Computed values

Calculations on Ni incorporated on the Cu sublattice (NiCu) in TiCuNaS₃ (#62) (1-in-8 replacement) with r²SCAN+rVV10 yield a net spin moment of the cell of 1 μB and a largest spin moment on one atom of 0.726 μB.
Calculations on Zr incorporated on the vanadium sublattice (Zr_V) in L12 Co₃V (1-in-8 replacement) with r²SCAN yield a lattice constant a of 3.503 Å, a mean distance from the doped site to its 12 nearest neighbours of 2.561 Å and a change in volume per atom of 2.307 %.
Calculations on the (112̄0) surface of Ga₄InNAs₄ (#160) (slab thickness = 3.9 Å) with PET-MAD-S 1.6 (machine-learned potential) yield a surface energy of 0.5 J/m².
With HSE06, we obtain for a neutral missing Sn atom (VSn) (5-fold site) in Sn₇Pd₄Sr₃ (#2) (28-atom supercell, referenced to the pure elements) (remark: doubtful: it includes the strain energy of another functional's geometry) a formation energy of 1.4 eV.
Calculations on the (100) surface of PtCoSr₂O₆ (#87) (slab thickness = 7.9 Å) with HSE06 (remark: doubtful: the run may have ended in a false, metastable or unconverged electronic or spin state) yield a work function of 5.4 eV.
Calculations on the (100) surface of KFeAgF6 (C2) (8.8 Å film) with HSE06 yield an electron affinity of 6.5 eV.
With HSE06, we obtain for a neutral missing Zr atom (VZr) in GaCuZr (#216) (48-atom supercell, referenced to the pure elements) (remark: doubtful: it includes the strain energy of another functional's geometry) a formation energy of 4.0 eV.
With r²SCAN, we obtain for SnAg₃ (#139) a lattice constant a of 4.238 Å and a lattice constant c of 8.403 Å.
Calculations on the (11-20) surface of Mg2Cd2Se3Te (R3m) (10.8 Å film) with r²SCAN yield an electron affinity of 3.7 eV.
Calculations on a neutral C interstitial in Hf2CN (R3m) (28-atom cell) with PBEsol yield a density of states within about 0.4 eV of the Fermi level of 0.304 states/eV per atom.
Calculations on the (101̄0) surface of Mg₂SeTe (#166) (slab thickness = 10.4 Å) with HSE06 yield an ionization energy of 4.7 eV.
Calculations on the (100) surface of SnPb₃Se₄ (#139) (slab thickness = 15.2 Å) with HSE06 yield an ionization energy of 4.3 eV.
With MS-PBEl, we obtain for Bi₂SnGa₂ (#139) a density of states within about 0.4 eV of the Fermi level of 0.515 states/eV per atom.
Calculations on Au substituting for Zn (next to 2 Ga and 1 Zn) in Hf2Zn3Ga (Pmm2) (1 in 18) with r²SCAN-L yield a density of states within about 0.4 eV of the Fermi level of 0.457 states/eV per atom.
With HSE06, we obtain for Ga incorporated on the Si sublattice (GaSi) (site 9 of 10) in Sn₃GeSi₁₀ (#8) (1-in-50 replacement) a density of states within about 0.4 eV of the Fermi level of 0.041 states/eV per atom.
Calculations on Nb incorporated on the U sublattice (NbU) (next to 2 Fe and 12 Si) in Fe₂U₃Si₇ (#10) (1-in-6 replacement) with PET-OMat-S (machine-learned potential) yield a substitution energy of 1.1 eV.
With SevenNet-0 (machine-learned potential), we obtain for the (001) surface of MoTi₂Ge₆ (#21) (slab thickness = 20.1 Å) a surface energy of 0.9 J/m².
Calculations on As incorporated on the O sublattice (AsO) in iron(II) molybdate (#216) (1-in-16 replacement) with HISS yield a density of states within about 0.4 eV of the Fermi level of 0.000 states/eV per atom, a net spin moment of the cell of 17 μB and a largest spin moment on one atom of 3.678 μB.
With PET-OMAD-S+D3(BJ) (machine-learned potential), we obtain for RbLi2Br3 (Immm) a volume of 25 Å³ per atom.
With r²SCAN, we obtain for a neutral Au vacancy in Sr2Au3Ga6 (P31m) (33-atom cell, from the pure elements) a formation energy of 1.4 eV.
With PBEsol, we obtain for Mn₅B₃ (#69) a lattice constant a of 7.491 Å, a lattice constant b of 7.492 Å and a lattice constant c of 9.844 Å.
With PBEsol, we obtain for ZnLa₂Mg (#225) a bulk modulus of 43 GPa.
Calculations on the (100) surface of Rb2CdSnTe4 (I-42m) (4.4 Å film) with r²SCAN yield an ionization energy of 5.5 eV.
Calculations on C15 Co₂Nb (#227) with HSE12s yield a density of states within about 0.4 eV of the Fermi level of 0.689 states/eV per atom.